{"compound": "Cd₃PBrI₂", "space_group": "No. 6", "method": "r²SCAN", "remark": "without LO-TO splitting", "highest optical phonon frequency at Γ [1/cm]": 344}
{"compound": "FeMo₂Mn", "space_group": "No. 216", "method": "r²SCAN", "remark": "without LO-TO splitting", "highest optical phonon frequency at Γ [1/cm]": 249}
{"compound": "RbBeCl3", "space_group": "Cmc21", "method": "r²SCAN", "E_f [eV per atom]": -1.95}
{"compound": "Mn2FeCoNi8", "space_group": "Fmmm", "method": "MEAM (force field)", "remark": "not the ground state", "transverse acoustic velocity v_T in polycrystalline form [km/s]": 2.971, "Debye characteristic temperature from elastic data [K]": 441.3}